Computed values

When BSF7 in I23 is calculated with a learned potential, harmonic, on a structure that the potential relaxed and DFT didn't, the lowest Γ-point optical phonon frequency from a machine-learned potential (negative if imaginary) is 37 cm-1, the ML-potential frequency of the top Gamma-point phonon excluding the LO shift is 1205 cm-1, the lowest vibrational wavenumber among modes that double the unit cell (machine-learned force field, negative when imaginary) is -6 cm-1 and the MLIP maximum phonon frequency is 1229 cm-1.